Calculated properties

HISS+SOC gives the (110) surface of Cs2RbAsF6 (space group Fm-3m) (10.0 Å film) an ionization potential of 6.47 eV.
r2SCAN+D3(BJ) predicts that an ultrathin sheet of trigonal YSiTe3 (space group P-31m) (3 layers thick) has an ionization potential of 5.91 eV.